First-principles data

Crystal & Theory & γ (r2SCAN, with SOC correction if any) [mJ/(mol K²)] \\
\hline
pyrite-type RhSe2 & r2SCAN with the coupling to phonons & 10.17 \\